First-principles data

Formula & System & Theory & Mean length of its F-Hf bonds to the surface (before the kick) [Å] & Bader charge of the kicked F (before the kick) [e] & Mean Bader charge of the Hf bonded to it (before the kick) [e] \\
\hline
fluorinated monoclinic HfO2(001), with 7.6 bridging F per nm² & recoil ejection of F from the surface, kick 25° from the outward normal at a random open azimuth to the F atom, which has 2 F-Hf bonds to the surface and is outermost, 1.06 nm² cell at 0 K & r²SCAN & 2.10 & -0.73 & 2.65 \\